## NaAg2CoF6 (Fm-3m)
r2SCAN+U, of the electrons alone, at long wavelengths results
n: 1.676
n_max − n_min: 0.000

## Bi4Si9O24 (P-6)
r2SCAN, of the electrons alone, at long wavelengths results
n: 1.756
n_max − n_min: 0.058

## NaAgSc2S4 (C2/m)
r2SCAN, of the electrons alone results
n: 2.580
n_max − n_min: 0.226

## RbTaO3 (R3m)
r2SCAN, of the electrons alone, at long wavelengths results
n: 2.189
n_max − n_min: 0.048